Simulation summary

According to r2SCAN on r2SCAN+rVV10 geometries, a surface Ru atom (bonded to 6 Al and 4 Ru, and to Hf of the adsorbate; 0.1 Å below the adsorbate-free surface's top heavy atom) beside reacted HfCl4 (split into Cl3Hf (on Al and Ru) and Cl (on Al and Ru)) on clean RuAl(110) (coverage 1.00 per nm²) (remark: other products may be lower) has a Bader charge of Ru (ground state) of -2.18 e and a Bader charge of Ru (with the core hole, counting its charge) of -2.02 e.

At the r2SCAN on r2SCAN+rVV10 geometries level, a surface Ru atom (bonded to 9 Ru, and to N of the adsorbate; 0.1 Å above the adsorbate-free surface's top heavy atom) beside intact adsorbed N2 on adsorbate-free Ru (0001) facet (coverage 0.99 per nm²) shows a Bader charge of Ru (ground state) of 0.12 e and a Bader charge of Ru (with the core hole, counting its charge) of -0.16 e.